At the DFT (PBE) level, HfN3W2 in P-3m1, trigonal (fixed HfNb2N3 cell) shows a N(E) within ~0.2 eV of EF of 0.454 states/eV per atom.

At the AM05 level, Co6NbW in P-6m2, hexagonal (+1.2% isotropic strain within the (0001) plane) shows a N(E) within ~0.2 eV of EF of 0.944 states/eV per atom.